When Sn substituting for Sb (site 1 of 2) in Sc4Sb3Se (Cmmm) (1 in 12) is calculated with SG4 (remark: doubtful: it includes the strain energy of another functional's geometry), the ΔE$_{sub}$ is 0.8 eV.